## Li2PdO2 (space group Immm), at 300 K
DFT (r2SCAN) results
phonon thermal conductivity (κ_ph): 23 W/(m K)
lattice thermal conductivity κ_pure of isotopically pure material: 23 W/(m K)
κ_ph with boundary scattering for 100 nm grains: 13 W/(m K)
phonon thermal diffusivity: 7.4 mm²/s
volumetric heat capacity at constant volume: 3.03 MJ/(m³ K)
heat-capacity-weighted anharmonic linewidth-to-frequency ratio in percent: 1.8